A Pt atom occupying a C lattice site in 3C-SiC (charge +2) was studied in HSE06 (partly with r2SCAN force constants) + T-matrix (remark: not checked against measurements; the defect's scattering is probably a little low; a charged defect's resonance can depend on the cell's size; from a small supercell, whose images affect the defect strongly), where its frequency of the lowest phonon-scattering resonance, sharp or broad, determined from scattering phase shifts equals 2.5 THz.
an O vacancy near the interface of amorphous ZrO2 on amorphous SiO2 (4.0 Å into the amorphous ZrO2 from interface 2, at a site bonded to 3 Zr) was studied in HSE (remark: one site in one model; the glass itself may hold the carrier; this method missed its lab check), where its vertical CTL (-1 → 0) referenced to the VBM of a-ZrO₂ equals 3.84 eV, its structural relaxation energy after vertical charging, q = -1 to q = 0 equals 0.93 eV and its configuration-coordinate difference ΔQ between the 0 and -1 charge states equals 2.9 amu^½ Å.
Within ωB97M-V/C-PCM//B3LYP-D4, the aqueous cleavage of the Si-H bond of Si(CH3)3-H (a cluster model of hydrogen-rich SiC or SiCO) by F⁻ (3 further explicit waters, etchant at 1 mol/L, associative path) (remark: this method missed its lab check) is found to have a Gibbs free energy change from the separated reactants to the product complex at 25 °C of 11.9 kJ/mol.
An O atom (neighbours Ga at 1.87 Å (which has 4 O), Ga at 1.92 Å (5 O), Ga at 1.94 Å (4 O), In at 2.62 Å (6 O)) in amorphous In-Ga-Zn-O (In:Ga:Zn = 1:4:1) (defect-free, quenched sample 2, 1 eV broadening, energy scale calibrated to ZnO's measured peak) was studied in r2SCAN with half a core hole (remark: such values missed their lab check; a learned potential made the glass), where its photon energy at which the O K-edge absorption cross section first reaches 0.25 Mb equals 533.45 eV, its absorption-weighted mean photon energy ⟨E⟩ at the O K edge from 528 to 548 eV equals 539.09 eV and its energy of the sole O K-edge XANES peak equals 537.7 eV.